Q: What does DFT (PBEsol) give for GdYRu₂Pd₂ in Imm2 (1 + 1 superlattice)?
A: The mean distance from Gd to its 16 nearest neighbours is 3.157 Å.